| compound | space group | case | functional | cell volume per atom [Å3/atom] |
|---|---|---|---|---|
| Ta2TiW2 | #12 | - | r2SCAN+SOC | 17 |
| BiGaO3 | #8 | at 3 GPa | GGA-PBEsol | 13 |
| Pd3S3Se2Te | #8 | - | r2SCAN+D3(BJ) | 19 |
| Cs2MgSnTe4 | #121 | - | PET-OMat-S (machine-learned potential) | 41 |